Calculated properties

Compound & Space group & Case & Method & Remark & Formation energy [eV] \\
\hline
RhZn7 & Fm-3m & neutral Zn vacancy (next to 2 Rh and 10 Zn), 32-atom cell, Rh-rich & r²SCAN & - & 0.5 \\
ordered SnS1.5Se0.25Te0.25 & Cm & neutral selenium-on-sulfur antisite defect (site 1 of 4), 24-atom supercell, referenced to the pure elements & MS-B86bl & doubtful: it includes the strain energy of another functional's geometry & 0.0 \\
PdPt14W & P4/mmm & neutral platinum vacancy (site 1 of 5), 32-atom supercell, referenced to the pure elements & BEEF-vdW & doubtful: it includes the strain energy of another functional's geometry & 0.5 \\
TaSi3C4 & Amm2 & neutral lithium at an interstitial site, 32-atom supercell, referenced to the pure elements & vdW-DF-cx & doubtful: it includes the strain energy of another functional's geometry & 1.4 \\
Sc2Ti2BiSb & I4mm & neutral Sb vacancy, 30-atom cell, from the pure elements & MACE-MPA-0 (machine-learned potential) & - & 3.7 \\
ordered GeS0.375Se0.5Te0.125 & Cm & neutral germanium vacancy (site 2 of 8), 48-atom supercell, referenced to the pure elements & GGA-PBEsol & - & 0.4 \\
La2Pt3Zn4In & P-4m2 & neutral In-on-La antisite, 30-atom cell, from the pure elements & PET-MAD-S 1.6 (machine-learned potential) & - & 2.6 \\
MgSc3Fe8 & R3m & neutral Fe vacancy (site 3 of 4), 36-atom cell, from the pure elements & r²SCAN & doubtful: it includes the strain energy of another functional's geometry & 2.0 \\
ordered Sn0.0625Ge0.9375 & Amm2 & neutral germanium vacancy (site 1 of 11), 32-atom cell, Sn-rich growth conditions & PET-OMAD-S (machine-learned potential) & - & 2.0 \\
In2Sc3Y3N8 & Pm & neutral interstitial scandium, 32-atom supercell, referenced to the pure elements & SOGGA11 & doubtful: it includes the strain energy of another functional's geometry & 5.7 \\
ordered In0.375Ga0.375Al0.25P & Pmm2 & neutral aluminum-on-indium antisite defect (site 2 of 2), 64-atom supercell, referenced to the pure elements & r²SCAN & - & -0.9 \\
AlZnFe2 & P4/mmm & neutral zinc-on-iron antisite defect, 32-atom supercell, referenced to the pure elements & HSE & doubtful: it includes the strain energy of another functional's geometry & 0.3 \\
Hf4SnAsN2 & P-6m2 & neutral N vacancy, 32-atom cell, from the pure elements & GGA-PBEsol & doubtful & 4.1 \\
CaYRhPd & F-43m & neutral Pd-on-Ca antisite, 32-atom cell, from the pure elements & PET-OMat-S (machine-learned potential) & - & 0.8 \\
Mg3Cd3S4Te2 & Pm & neutral S vacancy (next to 3 Cd and 1 Mg), 24-atom cell, from the pure elements & optB88-vdW & doubtful: it includes the strain energy of another functional's geometry & 3.2 \\
Ba2SnTiO6 & Fm-3m & neutral O vacancy, 40-atom cell, from the pure elements & r²SCAN & - & 4.5 \\
ordered Cd0.375Zn0.625S0.625Se0.375 & Cm & neutral copper at an interstitial site, 32-atom supercell, referenced to the pure elements & MS-PBEl & doubtful: it includes the strain energy of another functional's geometry & 2.7 \\
RbTl2InBr4 & P2/m & neutral Tl vacancy (site 2 of 2), 32-atom cell, from the pure elements & HSE & doubtful: it includes the strain energy of another functional's geometry & 1.7 \\
Zr2La2O5Te2 & I4/mmm & neutral oxygen vacancy (4-fold site), 33-atom supercell, referenced to the pure elements & MACE-MPA-0 (machine-learned potential) & - & 6.6 \\
La2Sb & P4/nmm & neutral La vacancy (5-fold site), 24-atom cell, La-rich & PET-OMAD-S (machine-learned potential) & - & 2.1 \\
Ni2La2GeAs & P-6m2 & neutral germanium-on-arsenic antisite defect, 24-atom supercell, referenced to the pure elements & DFT-LDA & doubtful: it includes the strain energy of another functional's geometry & 1.2 \\
AuNbZr2 & P4/mmm & neutral gold-on-niobium antisite defect, 32-atom supercell, referenced to the pure elements & r²SCAN & - & -0.8 \\
Al6P2As3Sb & Pmm2 & neutral As vacancy (site 2 of 3), 24-atom cell, from the pure elements & SevenNet-0 (machine-learned potential) & - & 3.1 \\
Ga2Mg4N & I41/amd & neutral interstitial nitrogen, 28-atom supercell, referenced to the pure elements & DFT-LDA & doubtful: it includes the strain energy of another functional's geometry & -0.8 \\